Computed values

orthorhombic CsNa$_{3}$P$_{4}$O$_{12}$·4H$_{2}$O (#44) by r²SCAN → high-frequency relative permittivity 2.20, ionic dielectric constant 3.14, refractive index (RI) 1.48, optical birefringence 0.017, reflectance in the transparent region below the gap 0.038, α$_{e}$ 26.5 Å³ per formula unit
orthorhombic Ba$_{2}$OI$_{2}$ (#72) by r²SCAN and r²SCAN+rVV10 → high-frequency relative permittivity 3.72, ionic dielectric constant 5.08, refractive index (RI) 1.93, optical birefringence 0.026, reflectance in the transparent region below the gap 0.101, α$_{e}$ 20.1 Å³ per formula unit
monoclinic Sc$_{4}$TiO$_{4}$Se$_{4}$ (#12) by r²SCAN (remark: has imaginary modes) → high-frequency relative permittivity 14.5, refractive index (RI) 3.81, optical birefringence 2.516, reflectance in the transparent region below the gap 0.342, α$_{e}$ 42.0 Å³ per formula unit, highest polar LO phonon frequency 638 cm^-1
orthorhombic Ca$_{5}$In$_{2}$Sb$_{6}$ (#55) by r²SCAN and r²SCAN+rVV10 → high-frequency relative permittivity 12.9, ionic dielectric constant 6.70, refractive index (RI) 3.59, optical birefringence 0.367, reflectance in the transparent region below the gap 0.319, α$_{e}$ 74.9 Å³ per formula unit
monoclinic Li$_{5}$SbO$_{5}$ (#12) by HSE06 → high-frequency relative permittivity 2.96, refractive index (RI) 1.72, optical birefringence 0.034, reflectance in the transparent region below the gap 0.070, α$_{e}$ 10.0 Å³ per formula unit
monoclinic Ba$_{2}$V$_{2}$Te$_{2}$O$_{11}$ (#11) by HSE06 → high-frequency relative permittivity 3.59, refractive index (RI) 1.89, optical birefringence 0.131, reflectance in the transparent region below the gap 0.095, α$_{e}$ 30.7 Å³ per formula unit
hematophanite (Pb$_{4}$Fe$_{3}$O$_{8}$Cl) by r²SCAN+U and HSE06 (remark: has imaginary modes) → high-frequency relative permittivity 6.01, refractive index (RI) 2.45, optical birefringence 0.051, reflectance in the transparent region below the gap 0.177, α$_{e}$ 35.3 Å³ per formula unit, highest polar LO phonon frequency 692 cm^-1
ZnPtTeO6 (P42nm) by HSE06 → high-frequency relative permittivity 5.45, refractive index (RI) 2.33, optical birefringence 0.220, reflectance in the transparent region below the gap 0.160, α$_{e}$ 14.1 Å³ per formula unit
hexagonal Ba$_{4}$Sb$_{2}$O$_{9}$ (#176) by r²SCAN → high-frequency relative permittivity 3.50, ionic dielectric constant 11.5, refractive index (RI) 1.87, optical birefringence 0.045, reflectance in the transparent region below the gap 0.092, α$_{e}$ 28.8 Å³ per formula unit
Zn4B6O12Se (I-43m) by r²SCAN → high-frequency relative permittivity 3.35, ionic dielectric constant 4.32, refractive index (RI) 1.83, optical birefringence 0.000, reflectance in the transparent region below the gap 0.086, α$_{e}$ 23.7 Å³ per formula unit
triclinic Sr$_{3}$Ga$_{4}$O$_{9}$ (#2) by HSE06 → high-frequency relative permittivity 2.99, refractive index (RI) 1.73, optical birefringence 0.017, reflectance in the transparent region below the gap 0.071, α$_{e}$ 23.0 Å³ per formula unit
hexagonal LaBr$_{3}$ by r²SCAN and r²SCAN+rVV10 → high-frequency relative permittivity 4.20, ionic dielectric constant 5.08, refractive index (RI) 2.05, optical birefringence 0.090, reflectance in the transparent region below the gap 0.118, α$_{e}$ 15.3 Å³ per formula unit [experiment: LaBr3 (P63/m): refractive index 2.05 (Ce-doped)]
MgV2O2F8 (C2/m) by HSE06 → high-frequency relative permittivity 2.22, refractive index (RI) 1.49, optical birefringence 0.058, reflectance in the transparent region below the gap 0.039, α$_{e}$ 12.4 Å³ per formula unit
ThRhSb (F-43m) by r²SCAN and r²SCAN+rVV10 → high-frequency relative permittivity 18.0, ionic dielectric constant 7.28, refractive index (RI) 4.24, optical birefringence 0.000, reflectance in the transparent region below the gap 0.382, α$_{e}$ 15.1 Å³ per formula unit
InSe (C2/m) by HSE06 → high-frequency relative permittivity 7.44, refractive index (RI) 2.73, optical birefringence 0.414, reflectance in the transparent region below the gap 0.215, α$_{e}$ 9.69 Å³ per formula unit [experiment: InSe (phase not stated): electronic permittivity 4.9 (along c)]
ScBr3 (R-3) by r²SCAN and r²SCAN+rVV10 → high-frequency relative permittivity 3.89, ionic dielectric constant 3.42, refractive index (RI) 1.97, optical birefringence 0.164, reflectance in the transparent region below the gap 0.107, α$_{e}$ 14.0 Å³ per formula unit
trigonal ScInW$_{2}$O$_{8}$ (#164) by r²SCAN+U → high-frequency relative permittivity 3.43, ionic dielectric constant 21.3, refractive index (RI) 1.85, optical birefringence 0.075, reflectance in the transparent region below the gap 0.089, α$_{e}$ 23.0 Å³ per formula unit
rhombohedral TiP$_{2}$Se$_{6}$ (#146) by HSE06 → high-frequency relative permittivity 8.01, refractive index (RI) 2.83, optical birefringence 0.654, reflectance in the transparent region below the gap 0.228, α$_{e}$ 38.7 Å³ per formula unit
monoclinic Cu$_{2}$NiO$_{4}$ (#15) by r²SCAN+U and HSE06 → high-frequency relative permittivity 8.63, ionic dielectric constant 4.38, refractive index (RI) 2.94, optical birefringence 0.667, reflectance in the transparent region below the gap 0.242, α$_{e}$ 11.6 Å³ per formula unit
SrCaO2 (I41/amd) by HSE06 → high-frequency relative permittivity 3.36, refractive index (RI) 1.83, optical birefringence 0.000, reflectance in the transparent region below the gap 0.086, α$_{e}$ 6.52 Å³ per formula unit
monoclinic CaSO$_{4}$·2H$_{2}$O (#15) by r²SCAN and r²SCAN+rVV10 (remark: has imaginary modes) → high-frequency relative permittivity 2.41, refractive index (RI) 1.55, optical birefringence 0.015, reflectance in the transparent region below the gap 0.047, α$_{e}$ 9.14 Å³ per formula unit, highest polar LO phonon frequency 3715 cm^-1 [experiment: refractive index 1.52 (gypsum, at 589 nm, mean index), size of the birefringence 0.009 (gypsum, at 589 nm, gamma minus alpha)]
orthorhombic MgCd$_{2}$ZnO$_{4}$ (#74) by HSE06 → high-frequency relative permittivity 4.44, refractive index (RI) 2.11, optical birefringence 0.001, reflectance in the transparent region below the gap 0.127, α$_{e}$ 11.5 Å³ per formula unit
hexagonal SrCuAs (#194) by HSE06 → high-frequency relative permittivity 10.2, refractive index (RI) 3.19, optical birefringence 0.513, reflectance in the transparent region below the gap 0.274, α$_{e}$ 12.0 Å³ per formula unit
cadmium hexacyanoosmate(II) (P-31m) by HSE06 → high-frequency relative permittivity 3.60, refractive index (RI) 1.90, optical birefringence 0.132, reflectance in the transparent region below the gap 0.096, α$_{e}$ 25.7 Å³ per formula unit